Calculated properties

At the DFT (PBEsol) level, Ta3Se12I in P4/mnc shows a bulk elastic modulus of 23 GPa.
At the DFT (PBEsol) level, NiIr₄Ca₂P₃ in P-4m2 (remark: doubtful: it relaxed to a cell whose proportions differ from the given one's by over 8%) shows a density of states within about 0.4 eV of the Fermi energy of 0.547 states/eV per atom.